DFT results

diamond-cubic Ge (space group Fd-3m), Cd on Ge's site, charge -2
functional: DFT (r2SCAN)
cadmium–germanium distance for the 4 closest germanium neighbors: 2.52 angstrom
harmonic cadmium–germanium stretch constant for the 4 closest germanium atoms: 6.7 eV/Å²